Computed values

We ran HSE03 on a neutral Al-on-Se antisite in a sheet of Al2SeS (36-atom cell) and found that its calculated largest energy gap near the Fermi level is 0.926 eV, its calculated HOMO-LUMO gap is 0.169 eV, its net spin magnetic moment per cell is 1 Bohr magnetons and its largest local spin magnetic moment μ_spin is 0.056 Bohr magnetons.
When a film, in (001) orientation, of KI (thickness ~10 Å, Cs replacing the outermost K atoms) is calculated with PBE+D3(BJ), the calculated minimum direct band gap is 3.523 eV.
We ran rev-vdW-DF2 on HfTaS2Te2 [P2/m] and found that its calculated bandgap energy is 0.00 eV.
We ran DFT (PBE) on the (100) surface of Pt3In5Ga [I-4m2] (6.8 Å film) and found that its calculated bandgap energy is 0.00 eV.